Formula	Symmetry	System	Functional	Remark	E_surf [J/m2]	observed
Rb2SrB3CN2	C2	(001) surface	r²SCAN+rVV10	-	0.14	-
Mg3Pt3Au2Be	P-62m, hexagonal	(10-10)-oriented surface	r2SCAN meta-GGA	-	1.24	-
Ta9C2N7	R-3m, rhombohedral	(01-12)-oriented surface	r2SCAN meta-GGA	-	2.70	-
CuAu-type In0.5Ga0.5As	-	(100)-oriented surface	r²SCAN+rVV10	-	0.75	-
Ga19Sn5IrO40	Cm, monoclinic	(110)-oriented surface	r2SCAN meta-GGA	may be polar	1.43	-
Ta3SiC2	P63/mmc	(20-21) surface	r2SCAN meta-GGA	-	1.99	-
Li4CuGa2SbS8	Pmn2_1, orthorhombic	(010)-oriented surface	r²SCAN+rVV10	-	0.37	-
AlNbN2	P6_3mc, hexagonal	(10-11)-oriented surface	r2SCAN meta-GGA	may be polar	2.02	-
Ti2Be3Ga	P6_3/mmc, hexagonal	(10-12)-oriented surface	r2SCAN meta-GGA	-	2.29	-
NaBaGeTaO6	F-43m, cubic	(211)-oriented surface	r2SCAN meta-GGA	may be polar	1.71	-
MnGa2	P-1	(121) surface	r2SCAN meta-GGA	-	0.90	-
La8Sc8SbAsSe12S8Br2	P1	(01-1) surface	r2SCAN meta-GGA	-	0.63	-
ThMo2O8	P2_12_12_1, orthorhombic	(102)-oriented surface	r2SCAN meta-GGA	-	0.49	-
Gd5Si3O12N	P6_3/m, hexagonal	(10-11)-oriented surface	r2SCAN meta-GGA	-	1.26	-
AlN	Cmc21	(001) surface	r2SCAN meta-GGA	may be polar	2.55	-
Ca2NiHfO6	P2_1/c, monoclinic	(112)-oriented surface, without spin polarization	r2SCAN meta-GGA	-	1.79	-
Ti11N13	Fmmm	(100) surface	r2SCAN meta-GGA	-	0.93	-
FeAl3O6	R3, rhombohedral	(2-1-13)-oriented surface	r2SCAN meta-GGA	-	1.84	-
ordered Cs0.5Rb0.5CO2	Pmc2_1, orthorhombic	(102)-oriented surface	r²SCAN+rVV10	-	0.30	-
Eu2Pd6Si	R-3m	(20-25) surface	r2SCAN meta-GGA	-	1.36	-
ZrTaC2	R-3m	(10-14) surface	r2SCAN meta-GGA	-	1.67	-
ordered BeSn0.5Si0.5N2	Pc, monoclinic	(100)-oriented surface	r2SCAN meta-GGA	-	2.02	-
Sr3CuNb2O9	C2/m, monoclinic	(10-1)-oriented surface	r²SCAN+U+rVV10	-	1.16	-
Cr	Im-3m, cubic	(310)-oriented surface	r2SCAN meta-GGA	-	2.67	Cr (bcc, Im-3m): mean surface energy = 2.2 J/m²
Bi6IrO12	R-3, rhombohedral	(0001)-oriented surface	r2SCAN meta-GGA	perhaps lowered by a distortion	0.40	-
GaGeS	R-3m, rhombohedral	(0001)-oriented surface	r²SCAN+rVV10	-	0.13	-
HoGaO3	Ia-3, cubic	(100)-oriented surface	r2SCAN meta-GGA	-	1.43	-
Rb3SbTe4	Pnma, orthorhombic	(010)-oriented surface	r²SCAN+rVV10	-	0.23	-
CuGa2O2(AsO4)	C2/c, monoclinic	(021)-oriented surface	r2SCAN meta-GGA	may be polar	0.94	-
CaCl2	Pa-3	(221) surface	r²SCAN+rVV10	-	0.44	-
Ba2PdSn	P2_1/m, monoclinic	(10-1)-oriented surface	r2SCAN meta-GGA	-	0.53	-
Sc2GeS	R-3m, rhombohedral	(10-14)-oriented surface	r2SCAN meta-GGA	-	0.76	-